Formula & Symmetry & Theory & Mean atomic volume [A^3/atom] \\
\hline
CoNi2InSb & P3m1 & r2SCAN+rVV10 & 15.1 \\